Computed values

We ran r²SCAN on the YRh$_{5}$–CdSe(000$\bar{1}$) interface and found that its interface energy is -0.34 J/m².

We ran r²SCAN on Co2B on 4H-SiC(0001) and found that its interface energy is 2.13 J/m².

When the Hf$_{2}$Au–InAlAs$_{2}$(001) interface is calculated with r²SCAN, the interface energy is 0.41 J/m².

We ran r²SCAN on MnSi on AlN(0001) and found that its interface energy is 2.25 J/m².

When the TaN–GaN(10$\bar{1}$0) interface is calculated with r²SCAN, the interface energy is 0.40 J/m².

When the Er$_{3}$Si$_{5}$–AlGaAs$_{2}$(110) interface is calculated with r²SCAN, the interface energy is 0.00 J/m².

When the NbN–Cd$_{2}$SeTe(110) interface is calculated with r²SCAN, the interface energy is 1.13 J/m².